## rhombohedral FeV3Nb2 (R-3m, rhombohedral), Os_Fe defect, on 1 of 4 sublattice sites
HSE06 results
density of states within about 0.4 eV of the Fermi energy: 0.528 states/eV per atom